{"formula": "ScInGa2O6", "sg": "Cm", "case": "+2% biaxial strain in the (001) plane", "xc": "DFT-LDA", "remark": "doubtful", "directionally averaged hole effective mass (harmonic mean) [m0]": 0.985}
{"formula": "orthorhombic LiScBr4 (lithium scandium bromide)", "sg": "Cmmm", "xc": "PBE+D3(BJ)", "directionally averaged hole effective mass (harmonic mean) [m0]": 1.301}
{"formula": "15R-SZn", "sg": "R3m", "case": "-3.6% strain along the [11-20] axis, no transverse cell relaxation", "xc": "GGA-PBE", "directionally averaged hole effective mass (harmonic mean) [m0]": 0.438, "strain energy per atom [meV per atom]": 9.488, "uniaxial stress (tension positive) [GPa]": -4.230, "experiment": "unstrained SZn (phase not stated): hole mass 0.58 m_e (300 K, zincblende and wurtzite not distinguished)"}
{"formula": "rhombohedral Mg3ZnO4 (magnesium zinc oxide)", "sg": "R-3m", "case": "at a pressure of 6 GPa", "xc": "GGA-PBE", "directionally averaged hole effective mass (harmonic mean) [m0]": 1.151}
{"formula": "rhombohedral HgZnSn2O6 (mercury zinc tin oxide)", "sg": "R3", "xc": "GGA-PBE", "remark": "doubtful", "directionally averaged hole effective mass (harmonic mean) [m0]": 2.950}
{"formula": "MgZnO2", "sg": "R3m", "case": "at 6 GPa", "xc": "GGA-PBEsol", "directionally averaged hole effective mass (harmonic mean) [m0]": 0.799}
{"formula": "Mg6ZnS7", "sg": "R-3m", "case": "-2.25% biaxial strain in the (0001) plane", "xc": "GGA-PBE", "remark": "doubtful", "directionally averaged hole effective mass (harmonic mean) [m0]": 0.923}
{"formula": "W2Mo2S3Te5", "sg": "Pm", "xc": "optB88-vdW", "remark": "doubtful: the gap is so narrow that the bands may be inverted", "directionally averaged hole effective mass (harmonic mean) [m0]": 0.851}
{"formula": "BaSnO2", "sg": "P4mm", "xc": "GGA-PBEsol", "remark": "doubtful", "directionally averaged hole effective mass (harmonic mean) [m0]": 0.993}
{"formula": "trigonal TiO2 (titanium oxide)", "sg": "P3221", "xc": "AM05", "remark": "doubtful", "directionally averaged hole effective mass (harmonic mean) [m0]": 1.691, "experiment": "TiO2 (anatase, I41/amd): hole mass 0.8 m_e (298 K)"}
{"formula": "rhombohedral AgNa7O4 (silver sodium oxide)", "sg": "R-3m", "xc": "WC", "remark": "doubtful", "directionally averaged hole effective mass (harmonic mean) [m0]": 3.972}
{"formula": "rhombohedral LiNbO3", "sg": "R3c", "xc": "GLLB-SC", "remark": "doubtful", "directionally averaged hole effective mass (harmonic mean) [m0]": 2.278}
{"formula": "trigonal MgZn2S3 (magnesium zinc sulfide)", "sg": "P3m1", "xc": "WC", "directionally averaged hole effective mass (harmonic mean) [m0]": 0.433}
{"formula": "Na2TaNbO6", "sg": "R3", "xc": "GGA-PBE", "remark": "doubtful", "directionally averaged hole effective mass (harmonic mean) [m0]": 3.374}
{"formula": "tetragonal MnO2 (manganese oxide)", "sg": "P42nm", "xc": "revPBE", "remark": "doubtful", "directionally averaged hole effective mass (harmonic mean) [m0]": 2.168}
{"formula": "monoclinic O6Si2Sn", "sg": "C2", "case": "+1% uniaxial strain parallel to [001]", "xc": "GGA-PBEsol", "remark": "doubtful", "directionally averaged hole effective mass (harmonic mean) [m0]": 3.247}
{"formula": "rhombohedral CaSc2SnO6 (calcium scandium tin oxide)", "sg": "R-3", "xc": "RPBE", "directionally averaged hole effective mass (harmonic mean) [m0]": 2.801}
{"formula": "orthorhombic SSeSn2", "sg": "Pmn21", "xc": "rev-vdW-DF2", "directionally averaged hole effective mass (harmonic mean) [m0]": 0.245}
{"formula": "monoclinic GeO4PbRb2", "sg": "C2", "xc": "GGA-PBEsol", "remark": "doubtful", "directionally averaged hole effective mass (harmonic mean) [m0]": 3.292}
{"formula": "Sc2In2GaN5", "sg": "R3m", "case": "+1.5% biaxial strain in the (0001) plane, other dimensions held", "xc": "TPSS", "directionally averaged hole effective mass (harmonic mean) [m0]": 0.685}
{"formula": "monoclinic CdZn3O4 (cadmium zinc oxide)", "sg": "Cm", "xc": "GGA-PBE", "directionally averaged hole effective mass (harmonic mean) [m0]": 0.232}
{"formula": "hexagonal BrCd2Cl3", "sg": "P-6m2", "xc": "GGA-PBE", "remark": "doubtful", "directionally averaged hole effective mass (harmonic mean) [m0]": 3.322}
{"formula": "Mg2ZnO3", "sg": "P-3m1", "case": "+0.5% biaxial strain in the (11-20) plane", "xc": "WC", "directionally averaged hole effective mass (harmonic mean) [m0]": 1.065}
{"formula": "tetragonal SrAl2SnO6 (strontium aluminum tin oxide)", "sg": "I-42m", "xc": "AM05", "directionally averaged hole effective mass (harmonic mean) [m0]": 1.174}